Calculated properties

1. RuO(OH) + O channel of gas-phase RuO₂(OH) dissociation: r²SCAN-D4//ωB97X-D3(BJ) (remark: not checked against measurements; a ground state's spin is unsure) energy required to break the bond at T = 0 K 5.39 eV
2. gas-phase dissociation Nb(NtBu)H → Nb(NtBu) + H: B2GP-PLYP-D3(BJ)//ωB97X-D3(BJ) (remark: not checked against measurements) energy required to break the bond at T = 0 K 2.81 eV
3. the gas-phase dissociation TaF → Ta + F: CCSD(T)//ωB97X-D3(BJ) (remark: not checked against measurements; includes a large, rough spin-orbit shift; spin-contaminated; an atom's spin-orbit lowering may be too small) energy required to break the bond at T = 0 K 6.00 eV
4. gas-phase dissociation CuCp(OH2) → Cu(OH2) + Cp: B2GP-PLYP-D3(BJ)//ωB97X-D3(BJ) (remark: not checked against measurements) energy required to break the bond at T = 0 K 3.07 eV
5. the gas-phase dissociation SiCl2(NCMe) → SiCl(NCMe) + Cl, NCMe: acetonitrile: ωB97M-V//ωB97X-D3(BJ) (remark: not checked against measurements) energy required to break the bond at T = 0 K 4.16 eV
6. gas-phase dissociation IrCp(NMe3) → Ir(NMe3) + Cp: ωB97M-V//ωB97X-D3(BJ) (remark: not checked against measurements) energy required to break the bond at T = 0 K 3.46 eV
7. gas-phase dissociation WO(OMe)2 → W(OMe)2 + O: PBE0-D3(BJ)//ωB97X-D3(BJ) (remark: not checked against measurements; a ground state's spin is unsure) energy required to break the bond at T = 0 K 7.33 eV
8. Si(NSi₂H₆) + H channel of gas-phase SiH(NSi₂H₆) dissociation: CCSD(T)//ωB97X-D3(BJ) (remark: not checked against measurements) energy required to break the bond at T = 0 K 3.20 eV
9. the gas-phase dissociation CHF2OCH3 → CHF2O + CH3, parent molecule: difluoromethyl methyl ether: B2GP-PLYP-D3(BJ)//ωB97X-D3(BJ) (remark: not checked against measurements) energy required to break the bond at T = 0 K 3.84 eV
10. gas-phase dissociation ZrCl2(OMe)2 → ZrCl(OMe)2 + Cl: ωB97M-V//ωB97X-D3(BJ) (remark: not checked against measurements) energy required to break the bond at T = 0 K 5.09 eV
11. the gas-phase dissociation SiCl2(NH2) → SiCl2 + NH2: ωB97M-V//ωB97X-D3(BJ) (remark: not checked against measurements) energy required to break the bond at T = 0 K 2.61 eV
12. dissociation of gaseous Mg(CF₃)₂ into Mg(CF₃) and CF₃: ωB97M-V//ωB97X-D3(BJ) (remark: not checked against measurements) energy required to break the bond at T = 0 K 2.87 eV
13. gas-phase dissociation SiHMe2Cl → SiMe2Cl + H: r²SCAN-D4//ωB97X-D3(BJ) (remark: not checked against measurements) energy required to break the bond at T = 0 K 3.76 eV
14. the gas-phase dissociation AlF3(CO) → AlF2(CO) + F: r²SCAN-D4//ωB97X-D3(BJ) (remark: not checked against measurements) energy required to break the bond at T = 0 K 6.55 eV
15. gas-phase dissociation n-C3F7 → C3F6 + F, parent molecule: heptafluoropropyl radical: B2GP-PLYP-D3(BJ)//ωB97X-D3(BJ) (remark: not checked against measurements) energy required to break the bond at T = 0 K 2.48 eV
16. AsBr₃ + O channel of gas-phase AsOBr₃ dissociation: B2GP-PLYP-D3(BJ)//ωB97X-D3(BJ) (remark: not checked against measurements) energy required to break the bond at T = 0 K 3.02 eV
17. RuOBr + Br channel of gas-phase RuOBr₂ dissociation: CCSD(T)//ωB97X-D3(BJ) (remark: not checked against measurements; some of this molecule's thresholds have a large triples correction; a ground state's spin is unsure; spin-contaminated) energy required to break the bond at T = 0 K 3.10 eV
18. gas-phase dissociation Si(iPr)F3 → Si(iPr)F2 + F: ωB97M-V//ωB97X-D3(BJ) (remark: not checked against measurements) energy required to break the bond at T = 0 K 7.03 eV
19. dissociation of gaseous In(SiH₃)₂ into In(SiH₃) and SiH₃: ωB97M-V//ωB97X-D3(BJ) (remark: not checked against measurements) energy required to break the bond at T = 0 K 1.30 eV
20. gas-phase dissociation Al(EtCp)Me → Al(EtCp) + CH3: B2GP-PLYP-D3(BJ)//ωB97X-D3(BJ) (remark: not checked against measurements) energy required to break the bond at T = 0 K 1.01 eV
21. gas-phase dissociation TiF4(NCMe) → TiF4 + MeCN, NCMe: acetonitrile: B2GP-PLYP-D3(BJ)//ωB97X-D3(BJ) (remark: not checked against measurements) energy required to break the bond at T = 0 K 0.55 eV
22. the gas-phase dissociation Nb(OMe)2 → Nb(OMe) + OCH3: PBE0-D3(BJ)//ωB97X-D3(BJ) (remark: not checked against measurements) energy required to break the bond at T = 0 K 4.99 eV
23. gas-phase dissociation Ru(allyl)Br(CO)2 → RuBr(CO)2 + allyl: PBE0-D3(BJ)//ωB97X-D3(BJ) (remark: not checked against measurements) energy required to break the bond at T = 0 K 2.23 eV
24. dissociation of gaseous BH₂(SiH₃) into BH₂ and SiH₃: CCSD(T)//ωB97X-D3(BJ) (remark: not checked against measurements) energy required to break the bond at T = 0 K 3.64 eV
25. SiHBr₂ + F channel of gas-phase SiHFBr₂ dissociation: r²SCAN-D4//ωB97X-D3(BJ) (remark: not checked against measurements) energy required to break the bond at T = 0 K 6.33 eV
26. TiI₃ + I channel of gas-phase TiI₄ dissociation: B2GP-PLYP-D3(BJ)//ωB97X-D3(BJ) (remark: not checked against measurements) energy required to break the bond at T = 0 K 3.07 eV
27. gas-phase dissociation Al(MeCp)Me → Al(MeCp) + CH3: B2GP-PLYP-D3(BJ)//ωB97X-D3(BJ) (remark: not checked against measurements) energy required to break the bond at T = 0 K 1.00 eV
28. dissociation of gaseous B(CF₃)Cl₂ into BCl₂ and CF₃: r²SCAN-D4//ωB97X-D3(BJ) (remark: not checked against measurements) energy required to break the bond at T = 0 K 3.93 eV
29. dissociation of gaseous FeF(CO)₄ into FeF(CO)₃ and CO: PBE0-D3(BJ)//ωB97X-D3(BJ) (remark: not checked against measurements; a ground state's spin is unsure) energy required to break the bond at T = 0 K 0.74 eV
30. loss of one B atom from B(AsH₃) to give AsH₃ in the gas phase: ωB97M-V//ωB97X-D3(BJ) (remark: not checked against measurements) energy required to break the bond at T = 0 K 0.18 eV
31. SiH₃CH₂CH₂SiH₂ + H channel of gas-phase (CH₂SiH₃)₂ dissociation, parent molecule: 1,4-disilabutane: PBE0-D3(BJ)//ωB97X-D3(BJ) (remark: not checked against measurements) energy required to break the bond at T = 0 K 3.72 eV
32. the gas-phase dissociation IrBr → Ir + Br: r²SCAN-D4//ωB97X-D3(BJ) (remark: not checked against measurements; includes a large, rough spin-orbit shift) energy required to break the bond at T = 0 K 3.24 eV